Simulation summary

[r2SCAN meta-GGA] Sn at the fcc Ir Σ7 (321)[-111] symmetric tilt GB, solute swapped for an Ir atom 1.4 Å from the plane of the boundary, one per 0.83 nm² of boundary area (remark: this method missed its lab check): ΔE_seg (bulk Ir substitutional reference, negative = exothermic segregation) = -0.48 eV
[rev-vdW-DF2] reaction HfHCpCl2* → HfHCpCl* + Cl* on Hf/N-terminated HfN(100) (remark: this method puts whole depositions too far uphill): energy of reaction with all species adsorbed separately = 0.18 eV
[harmonic transition-state theory on r2SCAN+rVV10//rev-vdW-DF2] reaction Al(N(CH3)2)(EtCp)* → Al(EtCp)* + N(CH3)2* on Al-terminated Ni2Al3(10-11) (remark: the same calculation in rev-vdW-DF2 missed its lab check on barriers): log10(k1/s⁻¹), forward step, T = 200 °C = 5.1, log10(k1/s⁻¹), forward step, T = 300 °C = 6.5, log10(k1/s⁻¹), forward step, T = 400 °C = 7.5, log10(k_rev/s⁻¹) at 300 °C, per site at unit coverages = 5.7
[DFT (PBEsol)] ruthenium aluminide in Pm-3m, no. 221, randomly distributed P_Al substitutional defects, c = 2.8/100 per lattice site, or 6% relative to Al sites only: DOS at EF = 0.74 states/(eV atom)
[r2SCAN ΔSCF on r2SCAN+rVV10 geometries] α-cristobalite SiO2 (101) with silanol number αOH = 4.9 nm⁻² (single silanols), C atom (in C12H31GaN3; bonded to 2 H, N and C; C-N 1.49 Å, C-C 1.51 Å; one of 2 alike) of reacted Ga(NEt2)3 (turned into C12H31GaN3 (with H from the slab, on O)), adsorbate coverage of 0.61 per nm² (remark: its lab check passed, but had no case like this; other products may be lower): C 1s BE (vs. E_vac of the adsorbate-free surface, one-point calibration to experiment) = 291.77 eV
[r2SCAN-D4/SMD//B3LYP-D4] neutral aqueous hydrolysis of Si(OSiH3)F2–OSiH3 (a cluster mimicking SiO2) at the Si–O bond, pure water, 2 explicit water molecules added, via the associative pathway (remark: this method missed its lab check): ΔGRC relative to isolated reactants (T = 25 °C) = 25.4 kJ mol⁻¹, Gibbs free energy of the first transition state (Si-O bond formation) relative to the separated reactants at 25 °C = 38.2 kJ mol⁻¹, relative free energy ΔG of the adduct IM1 at 25 °C (separated reactants taken as zero) = 19.2 kJ mol⁻¹, ΔG(separated reactants → TS2) at 25 °C (H transfer) = 48.8 kJ mol⁻¹, ΔG(IM2) relative to isolated reactants (adduct, T = 25 °C) = 26.5 kJ mol⁻¹, Gibbs free energy of the third intermediate (adduct) relative to the separated reactants at 25 °C = 38.8 kJ mol⁻¹
[PBEsol ΔSCF on r2SCAN geometries] zircon-type hafnium orthosilicate, silicon–phosphorus defect pair (Si_Hf–P_Si), charge -1, atom: O with 1 P at 1.50 Å and 1 Hf at 2.19 Å, 1.5 Å from the defect (remark: such values missed their lab check): binding-energy shift of the O 1s photoemission peak from its position in the defect-free material = -0.20 eV
[G0W0@ωB97X-D3(BJ)//ωB97X-D3(BJ)] gaseous Zr(tBu)(OMe)3, name: (tert-butyl)trimethoxozirconium (remark: not checked against measurements): EB of occupied level 7 (numbered from the HOMO, degenerate levels grouped) = 13.2 eV, EB of occupied level 8 (numbered from the HOMO, degenerate levels grouped) = 14.5 eV, EB of occupied level 9 (numbered from the HOMO, degenerate levels grouped) = 14.8 eV, EB of occupied level 10 (numbered from the HOMO, degenerate levels grouped) = 15.0 eV, EB of occupied level 11 (numbered from the HOMO, degenerate levels grouped) = 15.3 eV, EB of occupied level 12 (numbered from the HOMO, degenerate levels grouped) = 15.3 eV